## Ge dangling bond (backed by two Ge and one Si) with added OH near the interface of SiO2 on relaxed Si0.25Ge0.75(001), located in Si<sub>0.25</sub>Ge<sub>0.75</sub>, interface 2 at a distance of 0.5 Å
r²SCAN results
remark: one site in one model; one charge is only metastable; a lower structure may be missing; the passivant doesn't stay bonded at the defect; the defect moves or rebonds away from this site; its rebonding leaves an atom further out short of a bond; the same calculation in HSE06 missed its lab check
0/-2 trap level above the Si<sub>0.25</sub>Ge<sub>0.75</sub> valence band edge: 0.74 eV